{"formula": "F at the Σ9 (221)[1-10] symmetric tilt grain boundary in fcc Rh", "case": "substituting for Rh 1.2 Å from the boundary plane, one solute atom per 0.87 nm²", "xc": "DFT-r2SCAN", "remark": "this method missed its lab check", "dopant or impurity segregation energy, bulk Rh substitutional site as zero (negative if trapped) [eV]": -0.76}
{"formula": "chlorine at the coincidence-lattice interface of rhodium (111) with the nitrogen-terminated (0001) face of WC-type TaN", "case": "solute substitution for Rh at a distance of 0.8 Å from the interface plane, one solute per 1.00 nm², 16:13 surface-cell coincidence, 13.9° rotation, strain on TaN 1.5% and 1.5%", "xc": "DFT-r2SCAN", "remark": "not checked against measurements; an idealized interface, with no sites tried inside the TaN", "dopant or impurity segregation energy, bulk Rh substitutional site as zero (negative if trapped) [eV]": -1.23}